CaRh3B2(0001) [P6/mmm], CaB2-terminated, with 3 Rh beneath; r2SCAN meta-GGA; electron work function: 1.84 eV
Mg3W2Al18(100) [Fd-3m], terminated by 4 Al, with Al beneath; r2SCAN meta-GGA; electron work function: 4.33 eV
La5Si4(001) [P4_12_12], Si-terminated, with La beneath; r2SCAN meta-GGA; electron work function: 2.84 eV
Sc2Sb(110) [P4/nmm], ScSb-terminated, with Sc beneath; r2SCAN meta-GGA; electron work function: 3.73 eV
La3Au4Zn4(100) [Immm], La3Au4Zn4-terminated, with La3Au4Zn4 beneath; r2SCAN meta-GGA; electron work function: 3.54 eV
Nb7S8(10-11) [P3m1], S-terminated, with Nb3S beneath; r2SCAN meta-GGA; electron work function: 3.69 eV
Y5Pd2In4(100) [Pbam], Y-terminated, with In beneath; r2SCAN meta-GGA; electron work function: 3.57 eV
TiIr [Pm-3m], (100) surface, ending in half a plane of Ti over Ir; r2SCAN meta-GGA; electron work function: 3.46 eV
cubic Laves phase LuAl2 [Fd-3m], (111) surface, ending in half a plane of Lu over Al; r2SCAN meta-GGA; electron work function: 3.75 eV
pyrite-type PdSb2(110), PdSb-terminated, with Sb beneath; r2SCAN meta-GGA; electron work function: 4.49 eV
CaIrIn2Ga2(100) [Pmma], terminated by a half layer of Ga, with In beneath; r2SCAN meta-GGA; electron work function: 4.04 eV
Cr3RhN(110) [Pm-3m], CrRhN-terminated, with 2 Cr beneath; r2SCAN meta-GGA; electron work function: 4.28 eV
Nb5Ge3 [I4/mcm], (110) surface, ending in 2 Ge over 2 Nb; r2SCAN meta-GGA; electron work function: 4.80 eV
3R-CaGe2(10-11), Ge-terminated, with Ca beneath; r2SCAN meta-GGA; electron work function: 4.07 eV
HfNb8(203) [C2/m], HfNb8-terminated, with HfNb8 beneath; r2SCAN meta-GGA; electron work function: 4.54 eV
Cu2MnTi3S8 [R-3m], (10-11) surface, ending in Ti over Cu; r2SCAN meta-GGA; electron work function: 3.41 eV
CaY5Se6(001) [C2/m], CaY2-terminated, with 3 Se beneath; r2SCAN meta-GGA; electron work function: 3.64 eV
wilkmanite (Ni3Se4), (001)-oriented surface, Se-terminated, with Ni beneath; r2SCAN meta-GGA; electron work function: 5.32 eV
CsK2(10-10) [P6_3/mmc], terminated by a half layer of K, with 2 K and Cs2K beneath; r2SCAN meta-GGA; electron work function: 2.21 eV
Cu2CdSnTe2S2(111) [Fmm2], terminated by a half layer of S, with Cu beneath; r²SCAN+rVV10; electron work function: 5.53 eV
Co3Al2Si(001) [P4/mmm], terminated by a half layer of Si, with Co beneath; r2SCAN meta-GGA; electron work function: 4.68 eV
ZnMn2Te4(110) [Fd-3m], terminated by a half layer of Te, with ZnMnTe2 beneath; r²SCAN+rVV10; electron work function: 5.12 eV
Y4Si3 [I-43d], (211) surface, ending in Y over Y and Si; r2SCAN meta-GGA; electron work function: 2.41 eV
CuPt2S4 [P2/m], (010) surface, ending in Pt over 2 S; r2SCAN meta-GGA; electron work function: 5.28 eV